Computed values

crystal	space group	system	method	result
CoIn4	P4/mmm	no spin	r²SCAN	E_f 0.06 eV/atom
CoAl15Ge16O48	P312	-	r²SCAN	modulus of rigidity (G) 77 GPa; Young modulus 196 GPa
PuIn₅	Cmmm, orthorhombic	-	r²SCAN	E_f -0.25 eV/atom
CdCo16Ge7O32	P-43m	-	r2SCAN+U	mass density 5.86 g/cm^3; formation energy ΔE_cp relative to the most competing phases 37 meV/atom; electronic density of states at the Fermi level N(E_F) 0.16 per eV per atom